Calculated properties

With r2SCAN+rVV10, we obtain for one Ar atom in Y2Si2O7 (amorphous) (at one cell's bottleneck, in a ring of 2 Y, 3 Si and 5 O atoms, centred 1.68 Å from the nearest atom of the undisturbed glass, closest contact Ar to O 2.43 Å, at the transition state) (remark: a learned potential made the glass) a Bader charge of Ar of -0.03 e, a largest displacement of an atom of the glass of 0.97 Å and a strain energy of the glass of 1.64 eV.

Calculations on a bilayer of GaSe-type GaInSe2 (Se-Ga-In-Se from the bottom) on ZrSe2 midway between AbC AbbA and AbC BccB stacking (sites labeled bottom to top, uppercase for anions and lowercase for cations, strained to the same lattice parameter) with rev-vdW-DF2 (remark: not checked against measurements) yield an electrostatic potential step (vacuum above minus below) of -193.5 mV.

With PBEsol, we obtain for substitutional Os on the Ag site at the 1/2⟨110⟩ edge dislocation in cubic elemental silver (No. 225) (b = 1/2⟨110⟩, ξ ∥ ⟨112⟩, (111) glide plane, defect repeated periodically every 9.9 Å along the line) (remark: the same calculation in r2SCAN missed its lab check) a binding energy to the dislocation (positive if they attract) of 0.03 eV.

With r2SCAN+rVV10, we obtain for SiMe3(NMe2) adsorbed on GaN(0001), with three F for every four top Ga atoms (molecular adsorbate, areal density 0.95 nm⁻²) (remark: not checked against measurements; the slab has an unscreened polarization field; a bond of the surface opens) an adsorption energy (negative if bound) of -2.07 eV.

With transition-state theory on r2SCAN+rVV10, we obtain for the reaction Zr-O + H2 → Zr-H + H-O of one molecule with one Zr-O bond in Zr2Al2O7 (amorphous) (single 2.12 Å bond chosen for low E_TS, 6 O around the attacked Zr, 2 Al and 1 Zr around the leaving O, whose other bonds make 108° and 130° with this one) (remark: not checked against measurements; a learned potential made the glass; may be several orders of magnitude too high; the search is unsure in glasses with a metal; rough, as the saddle's unstable mode wasn't resolved; the attacked bond doesn't fully break; no tunnelling or back reaction) a log10 of the rate constant in s⁻¹ (once the molecule is beside the bond, 25 °C) of 0.7 and a log10 of the rate per bond in s⁻¹ (in equilibrium with the gas at 1 bar, 25 °C) of -14.0.

With PBEsol, we obtain for Ga interstitial migration in c-boron nitride (path: the lowest for long-range travel, charge +1) (remark: a rival form or path lies close; not checked against measurements) a lowest principal value of the saddle's elastic dipole less the ground state's orientation average (positive if it expands the crystal) of -28.0 eV, a middle principal value of the saddle's elastic dipole less the ground state's orientation average (positive if it expands the crystal) of -4.6 eV and a highest principal value of the saddle's elastic dipole less the ground state's orientation average (positive if it expands the crystal) of 33.5 eV.

Calculations on cubic table salt (No. 225) ([110] tensile deformation with full transverse and shear relaxation) with r²SCAN (remark: past the first instability in r2SCAN) yield a transverse strain (along [001], at 28.7% tensile strain) of -4.7 %, a transverse strain (along [001], at 30% tensile strain) of -4.9 %, a transverse strain (along [001], at 32.5% tensile strain) of -5.3 %, a transverse strain (along [001], at 35% tensile strain) of -5.5 % and a transverse strain (along [001], at 37.5% tensile strain) of -5.9 %.

Calculations on a Zn atom (bonded to 5 O at 1.98 to 2.19 Å) in amorphous In-Ga-Zn oxide (In:Ga:Zn = 1:3:6) (defect-free, quenched sample 5) with r2SCAN with semicore states (remark: such values missed their lab check; a learned potential made the glass) yield a quadrupole coupling C_Q of ⁶⁷Zn of 9.3 MHz.

With r2SCAN-D4//ωB97X-D3(BJ), we obtain for the precursor complex in the gas-phase ligand metathesis of TiH3Br with SiH4 giving TiH4 and SiH3Br (singlet spin state) (remark: not checked against measurements) an enthalpy at 298 K relative to the separated reactants of -43.6 kJ/mol.

With HSE06-D3(BJ)//r2SCAN+rVV10, we obtain for the reaction Al* + 3 F* + 3 NH3(g) → Al vacancy + Al(NH2)3(g) + 3 HF(g) at a top Al atom (originally bonded to 3 O and 3 F) on fluorinated α-Al2O3(0001) with 15.3×10¹⁴ F/cm² (1.37 nm² surface cell) (remark: r2SCAN+rVV10 missed its lab check on which materials etch) an overall reaction energy per atom removed of 7.46 eV.

With HSE06 on r2SCAN geometries, we obtain for Si3Ge in the P-4m2 structure with 3.12% substitution of Ge by Bi (3.8×10²⁰ cm⁻³) (ordered alloy supercell, periodic charge-neutral doping, pristine r2SCAN lattice constants, SOC not included) (remark: this method missed its lab check; the sampled k-points may miss some valleys) an optical effective mass (undoped host with as many electrons in jellium) of 0.419 m_e and a unscreened plasma energy (undoped host with as many electrons in jellium) of 1.11 eV.

With ωB97M-V//ωB97X-D3(BJ), we obtain for the gas-phase ion-pair formation e⁻ + V(NtBu)F3 → V(NtBu)F2⁺ + F⁻ + e⁻ (remark: not checked against measurements) a thermochemical threshold energy at 0 K of 10.34 eV.

Calculations on an O vacancy holding one H (charge 0; as H on metal; the missing O was bonded to 2 Ga and 1 Zn; nearest metals Ga at 1.8 Å, Ga at 1.9 Å, Zn at 2.1 Å, Zn at 3.5 Å and In at 3.7 Å) in a-In–Ga–Zn–O with cation ratio In:Ga:Zn = 1:4:1 with r²SCAN (remark: not checked against measurements; a learned potential made the glass; it may ionize in a larger cell; this form is never the stable one in HSE06) yield a standard deviation of the whole ESR pattern from In, Ga and H hyperfine splittings of 121.0 mT, a standard deviation of the whole ESR pattern from In, Ga and H hyperfine splittings (without the nucleus that adds most) of 51.4 mT and a participation ratio of the spin (as a share of a cell of about 170 atoms) of 0.032.

Calculations on Ga on In's site next to N on O's site in bixbyite In2O3 (Ia-3) (charge +3, spin 1, on the In site with 6 O at a mean 2.19 Å, about C1 symmetry, nucleus: In with 5 O at 2.08 to 2.17 Å, 2.9 Å from the atom with the most spin) with PBEsol on HSE06 geometries (remark: the ground state is unsure; the isotropic part lacks core polarization) yield an isotropic ¹¹⁵In hyperfine coupling a of -9.14 MHz and an axial ¹¹⁵In hyperfine coupling b (A∥ = a + 2b) of 2.81 MHz.

Calculations on the band of the skeletal bend at N bonded to two C and Ru (mixed with the skeletal bend at Ru bonded to N and 9 Ru; one mode per cell) at the reacting site after the step SiH3(NiPr2) → SiH3* + NiPr2* on Ru(0001) with no preadsorbed species (cell area 1.0 nm²) with r2SCAN+rVV10 (remark: such values missed their lab check in r2SCAN+rVV10; the product may have lower forms) yield a harmonic wavenumber of 541 cm-1 and a harmonic wavenumber with D in place of H of 501 cm-1.

Calculations on gaseous Al(O2CH)3 (name: tris(formato)aluminium) with binary-encounter-Bethe (BEB) theory on Hartree-Fock orbitals with an ωB97M-V threshold (remark: this method missed its lab check) yield a peak total electron-impact ionization cross section of 14.6 Å².

Calculations on Mg_B-doped cubic BN (F-43m) at 6.25% B-site occupancy (5.3×10^21 cm^-3) (periodically repeated neutral dopants, lattice constants fixed at the undoped r2SCAN values, no SOC) with LAK on r2SCAN geometries (remark: the same calculation in HSE06 missed its lab check) yield a theoretical change in the band gap (undoped host with as many holes in jellium) of 0.107 eV, an optical effective mass (undoped host with as many holes in jellium) of 0.758 m_e and a unscreened plasma energy (undoped host with as many holes in jellium) of 3.11 eV.

Calculations on Ge–Ge bond rupture on OH⁻ attack in aqueous medium (germanium represented by the cluster GeH2(GeH3)–GeH3) (direct reaction in 1 M etchant without forming an adduct, 6 extra explicit solvent waters) with PBE0-D3(BJ)/SMD//B3LYP-D4 (remark: this method missed its lab check; no saddle was found, so a constrained structure stands in for it) yield a Gibbs energy of the first transition state relative to the separated reactants (Ge-O forms and Ge-Ge breaks, 25 °C) of 98.7 kJ/mol.

Calculations on the reaction (CH3)2NNH2* → N(CH3)2* + NH2* on Ir(111) precovered with 1.9 (EtCp) per nm² (1.61 nm² cell) with rev-vdW-DF2 (remark: this method missed its lab check on clean surfaces' barriers; the clean surface's cell may differ in width) yield an energy of the transition state less that on the clean surface, both relative to the gas of 0.59 eV.

Calculations on the etch step (*Ge)SiCl3 + *Ge-Cl → *Ge + *Ge + SiCl4(g) (SiCl4 leaving, with a neighbour's Cl; once the site has reacted with 2 Cl2) on (2×1)-reconstructed Si0.5Ge0.5(100) surface with each dimer atom terminated by one chlorine atom (at the Si that starts bonded to Cl at 2.07, Cl at 2.07, Cl at 2.08, Cl at 2.68 and Ge at 2.55 Å, whose 2.55 Å bond breaks, 1.22 nm² cell) with r2SCAN+rVV10 (remark: includes the strain of a crowded layer; may include the relief of strain in an etched pit; one random arrangement of the alloy) yield a zero-point correction to the reaction energy (to the separated products) of -0.03 eV.

Calculations on the reaction N2H4 → NHNH2* + H* (dissociative adsorption) on clean r-TiO2(110) (1.15 nm² surface cell) with RPBE//r2SCAN+rVV10 (remark: r2SCAN+rVV10 missed its lab check on barriers; sensitive to the slab's thickness) yield an activation barrier (from the adsorbed state) of 0.72 eV, a transition-state energy (relative to the separated reactants) of -0.05 eV and a reverse barrier of 0.13 eV.

With r2SCAN ΔSCF on r2SCAN+rVV10 geometries, we obtain for a surface Co atom (bonded to 7 Si, and to Cl of the adsorbate; 0.5 Å below the adsorbate-free surface's top heavy atom; one of 2 alike) beside reacted SnCl4 (split into Cl2Sn (on Co and Si) and 2 × Cl (on Co and Si)) on bare CoSi2(111), ending in a Si-Co-Si trilayer (coverage 0.91 per nm²) (remark: its lab check passed, but had no case like this; its calibration, in a metal, may not carry over; other products may be lower) a core-level Co 2p3/2 binding energy (from the Fermi level, calibrated to one measured line) of 778.32 eV.

With HSE06 ΔSCF, we obtain for an O atom (bonded to 1 Si at 1.57 Å and 1 Al at 1.90 Å with an angle of 151°; bonded to the added Si; 0.4 Å into the amorphous Al2O3 from the interface) at a Ga dangling bond (backed by two As and one O) with Si in place of the Ga (charge +2; 0.9 Å into the In0.5Ga0.5As from the interface) in a stack of Al2O3/cation-terminated In0.5Ga0.5As(001) (remark: atoms' shifts narrowly missed their lab check; one small model of the interface; the alloy is an ordered stand-in; includes a wider rearrangement of the stack; the defect has rebonded away from its first site) a core-level O 1s binding-energy shift (relative to the mean line inside the amorphous Al2O3 without the defect) of 0.53 eV.

With HISS, we obtain for Ga on the As site (Ga_As) in zinc blende gallium(III) arsenide (net spin moment: 0 μB for charge 0, 1 μB for charge -1) (remark: the spin is unsure; such values missed their lab check) an emission width at 0 K (electron capture at charge 0) of 0.24 eV and an emission width at 0 K (hole capture at charge -1) of 0.12 eV.

Calculations on an N vacancy near the interface of SiO2 on the polar faces of GaN (5.9 Å into the GaN from interface 2, the N face, (000-1), of GaN against SiO2, at a site bonded to 4 Ga) with HSE06 (remark: one site in one model) yield a shortest distance across the vacancy, Ga-Ga (charge state +2) of 3.45 Å and a largest Hirshfeld spin of one atom, on Ga (charge state +2) of 0.17 μB.

Calculations on CHCCCHCHO_ads on rhodium (100) with optB88-vdW//rev-vdW-DF2 (remark: the same calculation in rev-vdW-DF2 missed its lab check) yield a formation energy (against CH4(g), H2O(g) and H2(g)) of 5.24 eV.

With r2SCAN+rVV10, we obtain for PH3 on hydroxylated MgO(111) with a bridging-OH density of 13.1 per nm² (molecular adsorbate, areal density 1.09 nm⁻²) a deformation energy of the surface of 0.01 eV, a deformation energy of the adsorbate of 0.00 eV, an interaction energy of the deformed adsorbate and surface of -0.21 eV, a nonlocal dispersion term of the adsorption energy of -0.12 eV, a zero-point energy change on adsorption of 0.03 eV and a highest harmonic wavenumber of the adsorbate of 2403 cm-1.

With ωB97X-D3(BJ), we obtain for the gas-phase ligand-exchange reaction MoOCl4 + In(CH3)3 → MoO(CH3)Cl3 + In(CH3)2Cl a Mo-C distance (new bond in the first product) of 2.16 Å, a Mo-C Mayer bond order (new bond in the first product) of 1.03, a Hirshfeld charge on the Mo in the first product of 0.81 e, a In-Cl distance (new bond in the second product) of 2.36 Å, a In-Cl Mayer bond order (new bond in the second product) of 0.92 and a Hirshfeld charge on the In in the second product of 0.62 e.

With r2SCAN+rVV10, we obtain for the etch step (*O)2Si(OH)2 + HF(g) + NH3(g) → (*O)SiF(OH)2 + *OH + NH3(g) (HF breaking the Si-O back bond, with NH3 as the proton's relay) on amorphous SiO2 slab with an areal density of 4.1 OH per nm² (one Si at the site coordinated before the step to O at 1.60, 1.63, 1.64 and 1.64 Å, 1.45 nm² simulation cell) (remark: one patch of a glass that a learned potential made; one site of one small amorphous model; the surface is metastable, as it has a lower form) a zero-point correction to the reaction energy (from the separated reactants to the separated products) of 0.07 eV.

Calculations on a neutral Sc vacancy in ScAl (Pm-3m) with PBEsol on r2SCAN geometries (remark: not checked against measurements) yield a formation energy (against bulk Sc) of 1.28 eV.

With HSE06, we obtain for an interstitial Co atom (Co_i) in Aurivillius-phase SBT (No. 36) a distance from the Co atom to its nearest neighbour, O (charge +5) of 1.78 Å, a distance from the Co atom to its nearest neighbour, O (charge +4) of 1.78 Å, a distance from the Co atom to its nearest neighbour, O (charge +3) of 1.83 Å, a distance from the Co atom to its nearest neighbour, O (charge +2) of 1.95 Å and a distance from the Co atom to its nearest neighbour, O (charge +1) of 1.94 Å.

Calculations on an In atom (with a share of the trapped electrons; neighbours O at 2.14, 2.26, 2.28, 2.34 and 2.39 Å; nearest metal In at 2.86 Å; 2.01 Å from the defect) at an O vacancy holding one H (charge -1; as H on metal; the missing O was bonded to 3 In and 1 Zn; nearest metals In at 2.0 Å, In at 2.0 Å, Zn at 2.3 Å, In at 2.5 Å and In at 3.7 Å) in a-In–Ga–Zn–O with cation ratio In:Ga:Zn = 5:1:3 with LAK on r2SCAN geometries (remark: such values missed their lab check, which had only other elements; a learned potential made the glass; it may ionize in a larger cell; metals trap two of the electrons, and in HSE06 such forms are almost never as stable as charge +1) yield a quadrupole coupling C_Q of ¹¹⁵In of -251 MHz and a field-gradient asymmetry η of 0.34.